Computed values

compound; method; remark; result
surface reaction cyclo[CCHCHCHCHCH](ads) → cyclo[CCCHCHCHCH](ads) + H(ads) on Ru(10-11); optB88-vdW//rev-vdW-DF2; the same calculation in rev-vdW-DF2 missed its lab check; activation barrier from the adsorbed reactant 0.51 eV
loss of one H atom from adsorbed SiH2OH to the Mo(111) surface, leaving SiHOH* and H*; r2SCAN+rVV10//rev-vdW-DF2; the same calculation in rev-vdW-DF2 missed its lab check; activation barrier from the adsorbed reactant 0.23 eV
loss of one H atom from adsorbed BH2 to the Ir(211) surface, leaving BH* and H*; r2SCAN+rVV10//rev-vdW-DF2; the same calculation in rev-vdW-DF2 missed its lab check; activation barrier from the adsorbed reactant 0.03 eV
Al(CH3)2ClI* -> Al(CH3)2Cl* + I* on γ-TiAl(110) with Al termination; r2SCAN+rVV10//rev-vdW-DF2; "the same calculation in rev-vdW-DF2 missed its lab check; the slab's lower magnetic state isn't used"; activation barrier from the adsorbed reactant 0.60 eV
Cl atom transfer from adsorbed WCl6 to the Si-terminated (112) surface of tetragonal WSi2, leaving WCl5*; r2SCAN+rVV10//rev-vdW-DF2; "the same calculation in rev-vdW-DF2 missed its lab check; the barrier may be too low, as DFT didn't follow the whole path"; "activation barrier from the adsorbed reactant 0.01 eV; energy of the transition state relative to the gas-phase reactant -2.82 eV"
fluorine transfer from adsorbed PF2 to the Si-terminated (10-11) surface of hexagonal MoSi2 to form adsorbed PF; RPBE//rev-vdW-DF2; the surface itself rearranges; activation barrier from the adsorbed reactant 0.73 eV
the reaction CHCHCHCHC* → CCHCHCHC* + H* on Al-terminated θ-CuAl2(001); rev-vdW-DF2; this method missed its lab check; activation barrier from the adsorbed reactant 0.89 eV
the reaction CCC* → C2* + C* on Al-terminated RuAl(100); optB88-vdW//rev-vdW-DF2; the same calculation in rev-vdW-DF2 missed its lab check; activation barrier from the adsorbed reactant 1.45 eV
SiHCl(ads) → SiCl(ads) + H(ads) on CoSi(100) with mixed Co/Si termination; r2SCAN+rVV10//rev-vdW-DF2; "the same calculation in rev-vdW-DF2 missed its lab check; the slab's lower magnetic state isn't used"; activation barrier from the adsorbed reactant 0.22 eV
surface reaction SiH2Cl2(ads) → SiH2Cl(ads) + Cl(ads) on C49-TiSi2(021) with Si termination (lattice parameters a < c < b); RPBE//rev-vdW-DF2; "DFT didn't follow the whole path; the reactant is unbound in this method, so this means little"; activation barrier from the adsorbed reactant 0.83 eV
surface reaction cyclo[C(O)CCHCHCHCCH2CH2](a) → CCHCHCHCCH2CH2CO(a) on the Rh(211) facet; RPBE//rev-vdW-DF2; -; activation barrier from the adsorbed reactant 1.12 eV
splitting of chemisorbed AlH(CH3)I into adsorbed Al(CH3)I and a hydrogen adatom on Al-terminated Al3Ta(110); optB88-vdW//rev-vdW-DF2; "the same calculation in rev-vdW-DF2 missed its lab check; the top lies below the separated reactants or products"; "activation barrier from the adsorbed reactant 0.46 eV; energy of the transition state relative to the gas-phase reactant -1.63 eV"
CH3CH(CH3)NCCH3(ads) → CH3CH(CH3)NCCH2(ads) + H(ads) on NiAl(110) with mixed Al/Ni termination; optB88-vdW//rev-vdW-DF2; the same calculation in rev-vdW-DF2 missed its lab check; activation barrier from the adsorbed reactant 1.18 eV